According to r²SCAN, CoSr₃ON₂ in P4/mmm (at a temperature of 600 K) has an intragranular κ_lat along the a axis (grain size 100 nm) of 2.1 W/(m K), a b-axis lattice thermal conductivity of a single 100 nm grain of 2.1 W/(m K) and a c-axis κ_ph within one 100 nm crystallite of 2.4 W/(m K).
According to r²SCAN, PtP₂O₆ in Pmna (at a temperature of 600 K) has an intragranular κ_lat along the a axis (grain size 100 nm) of 4.2 W/(m K), a b-axis lattice thermal conductivity of a single 100 nm grain of 8.0 W/(m K) and a c-axis κ_ph within one 100 nm crystallite of 4.7 W/(m K).
At the r²SCAN level, MnMgN₂ in R-3m (at a temperature of 300 K) shows an intragranular κ_lat along the a axis (grain size 100 nm) of 24 W/(m K), a b-axis lattice thermal conductivity of a single 100 nm grain of 24 W/(m K) and a c-axis κ_ph within one 100 nm crystallite of 12 W/(m K).
According to r²SCAN, olivine-type magnesium thioaluminate (at a temperature of 600 K) has an intragranular κ_lat along the a axis (grain size 100 nm) of 1.6 W/(m K), a b-axis lattice thermal conductivity of a single 100 nm grain of 2.5 W/(m K) and a c-axis κ_ph within one 100 nm crystallite of 3.0 W/(m K).
At the r2SCAN+U level, Cr₂InF₆ in C2 (at a temperature of 300 K) shows an intragranular κ_lat along the a axis (grain size 100 nm) of 0.91 W/(m K), a b-axis lattice thermal conductivity of a single 100 nm grain of 0.93 W/(m K) and a c-axis κ_ph within one 100 nm crystallite of 0.44 W/(m K).
At the r²SCAN level, MgCdO2 in Cm (at 600 K) shows an intragranular κ_lat along the a axis (grain size 100 nm) of 3.0 W/(m K), a b-axis lattice thermal conductivity of a single 100 nm grain of 7.7 W/(m K) and a c-axis κ_ph within one 100 nm crystallite of 3.6 W/(m K).
At the r2SCAN+rVV10 level, AgCd2InSe4 in I-42m (at 300 K) shows an intragranular κ_lat along the a axis (grain size 100 nm) of 0.97 W/(m K), a b-axis lattice thermal conductivity of a single 100 nm grain of 0.97 W/(m K) and a c-axis κ_ph within one 100 nm crystallite of 1.0 W/(m K).
At the r²SCAN level, Bi₂Pd₄Zr₃Sb₂ in I-42m (at a temperature of 300 K) shows an intragranular κ_lat along the a axis (grain size 100 nm) of 3.2 W/(m K), a b-axis lattice thermal conductivity of a single 100 nm grain of 3.2 W/(m K) and a c-axis κ_ph within one 100 nm crystallite of 2.8 W/(m K).
According to r2SCAN+rVV10, Hf₃Sr₂S₈ in C2/m (at a temperature of 600 K) has an intragranular κ_lat along the a axis (grain size 100 nm) of 1.1 W/(m K), a b-axis lattice thermal conductivity of a single 100 nm grain of 1.3 W/(m K) and a c-axis κ_ph within one 100 nm crystallite of 1.5 W/(m K).
At the r2SCAN+rVV10 level, MnPS3 in P-31m (at 600 K) shows an intragranular κ_lat along the a axis (grain size 100 nm) of 2.4 W/(m K), a b-axis lattice thermal conductivity of a single 100 nm grain of 2.4 W/(m K) and a c-axis κ_ph within one 100 nm crystallite of 0.57 W/(m K).
According to r²SCAN, CaAl2S4 in Cccm (at 300 K) has an intragranular κ_lat along the a axis (grain size 100 nm) of 5.0 W/(m K), a b-axis lattice thermal conductivity of a single 100 nm grain of 1.7 W/(m K) and a c-axis κ_ph within one 100 nm crystallite of 1.4 W/(m K).
At the r2SCAN+U level, Ni₃CuO₄ in Cmmm (at a temperature of 300 K) shows an intragranular κ_lat along the a axis (grain size 100 nm) of 10 W/(m K), a b-axis lattice thermal conductivity of a single 100 nm grain of 5.7 W/(m K) and a c-axis κ_ph within one 100 nm crystallite of 12 W/(m K).
At the r²SCAN level, gamma′-vanadium(V) oxide in Pnma (at a temperature of 300 K) shows an intragranular κ_lat along the a axis (grain size 100 nm) of 1.2 W/(m K), a b-axis lattice thermal conductivity of a single 100 nm grain of 3.1 W/(m K) and a c-axis κ_ph within one 100 nm crystallite of 1.5 W/(m K).
At the r²SCAN level, MgV₂O₆ (magnesium metavanadate) in C2/c (at a temperature of 300 K) shows an intragranular κ_lat along the a axis (grain size 100 nm) of 2.6 W/(m K), a b-axis lattice thermal conductivity of a single 100 nm grain of 2.3 W/(m K) and a c-axis κ_ph within one 100 nm crystallite of 4.5 W/(m K).
According to r²SCAN, Ca2Hf3S8 in C2/m (at 300 K) has an intragranular κ_lat along the a axis (grain size 100 nm) of 1.7 W/(m K), a b-axis lattice thermal conductivity of a single 100 nm grain of 2.1 W/(m K) and a c-axis κ_ph within one 100 nm crystallite of 2.5 W/(m K).
At the r²SCAN level, PtCuBa₃O₆ in C2/c (at a temperature of 600 K) shows an intragranular κ_lat along the a axis (grain size 100 nm) of 2.3 W/(m K), a b-axis lattice thermal conductivity of a single 100 nm grain of 1.5 W/(m K) and a c-axis κ_ph within one 100 nm crystallite of 2.3 W/(m K).
At the r2SCAN+rVV10 level, Cd₂Hg₂MgTe₅ in I-4m2 (at a temperature of 300 K) shows an intragranular κ_lat along the a axis (grain size 100 nm) of 0.68 W/(m K), a b-axis lattice thermal conductivity of a single 100 nm grain of 0.68 W/(m K) and a c-axis κ_ph within one 100 nm crystallite of 0.32 W/(m K).
At the r2SCAN+U level, Mn₂CoSiO₄ in Cm (at a temperature of 600 K) shows an intragranular κ_lat along the a axis (grain size 100 nm) of 1.6 W/(m K), a b-axis lattice thermal conductivity of a single 100 nm grain of 1.9 W/(m K) and a c-axis κ_ph within one 100 nm crystallite of 1.3 W/(m K).
At the r2SCAN+rVV10 level, ZnSr₂P₂ in Ibam (at a temperature of 300 K) shows an intragranular κ_lat along the a axis (grain size 100 nm) of 2.0 W/(m K), a b-axis lattice thermal conductivity of a single 100 nm grain of 1.5 W/(m K) and a c-axis κ_ph within one 100 nm crystallite of 2.2 W/(m K).
According to r²SCAN, wurtzite-stannite CdCu₂SiSe₄ (at a temperature of 300 K) has an intragranular κ_lat along the a axis (grain size 100 nm) of 1.5 W/(m K), a b-axis lattice thermal conductivity of a single 100 nm grain of 1.1 W/(m K) and a c-axis κ_ph within one 100 nm crystallite of 1.4 W/(m K).
At the r²SCAN level, CuZnS₂O₈ in P2₁/c (at a temperature of 600 K) shows an intragranular κ_lat along the a axis (grain size 100 nm) of 1.4 W/(m K), a b-axis lattice thermal conductivity of a single 100 nm grain of 1.6 W/(m K) and a c-axis κ_ph within one 100 nm crystallite of 1.6 W/(m K).
At the r2SCAN+U level, MnCoMg₁₄O₁₆ in P4/mmm (at a temperature of 300 K) shows an intragranular κ_lat along the a axis (grain size 100 nm) of 12 W/(m K), a b-axis lattice thermal conductivity of a single 100 nm grain of 12 W/(m K) and a c-axis κ_ph within one 100 nm crystallite of 14 W/(m K).
According to r²SCAN, LaCuTeS in P21/c (at 600 K) has an intragranular κ_lat along the a axis (grain size 100 nm) of 0.65 W/(m K), a b-axis lattice thermal conductivity of a single 100 nm grain of 0.97 W/(m K) and a c-axis κ_ph within one 100 nm crystallite of 0.72 W/(m K).
According to r²SCAN, Cr₂ZnSrO₈ in R-3 (at a temperature of 300 K) has an intragranular κ_lat along the a axis (grain size 100 nm) of 1.3 W/(m K), a b-axis lattice thermal conductivity of a single 100 nm grain of 1.3 W/(m K) and a c-axis κ_ph within one 100 nm crystallite of 0.97 W/(m K).